1. RuPSe (P21/c), (001) surface, ending in P over Se, from the bulk band edges: HSE06 electron affinity 4.83 eV
2. AgPdF6 (P-1), (001) surface, ending in half a plane of Ag over 3 F, from the bulk band edges: r2SCAN electron affinity 7.72 eV
3. Al2AsBi (I-42d), (101) face, terminated by a half-occupied layer of Al over Bi, from the bulk band edges: r2SCAN+rVV10 electron affinity 3.99 eV
4. Ga4Sb2SeSn (I-42m), (101) face, terminated by Ga over Se, from the bulk band edges: r2SCAN+rVV10 electron affinity 4.16 eV
5. CrLa2O6 (C2/c), (20-1) face, terminated by 2 O over O, from the bulk band edges: HSE06 electron affinity 4.01 eV
6. alpha-Hf2O9P2, (20-1) face, terminated by O over O and P, from the bulk band edges: HSE06 electron affinity 2.38 eV
7. La2MgO6Ru (R-3), (10-11) face, terminated by a half-occupied layer of Ru over O, from the bulk band edges: r2SCAN electron affinity 3.52 eV
8. Cu6La4MnS10 (P-1), (1-13) face, terminated by 2 S over La, from the bulk band edges: r2SCAN electron affinity 2.79 eV